Calculated properties

With PET-MAD, anharmonic (SCPH), on a structure that the potential relaxed and DFT didn't, we obtain for La5AgS8 [I-4] (temperature: 300) a lowest static mode wavenumber in the superlattice at 300 K from SCPH using a machine-learned force field of 22 cm^-1, a static-limit frequency of the lowest-lying mode that doubles the unit cell, from SCPH at 300 K with a machine-learned force field of 22 cm^-1, a lowest static optical phonon frequency at Γ, if that mode is polar (SCPH, ML potential, 300 K) of 25 cm^-1, an anharmonicity measure σ including zero-point motion at 300 K from SCPH with a machine-learned potential of 0.29, a vibrational contribution to the free energy at 300 K by SCPH with a machine-learned force field (MLFF) of -34.2 meV atom⁻¹ and a lowest temperature of dynamical stability from SCPH with an MLIP of 10 K.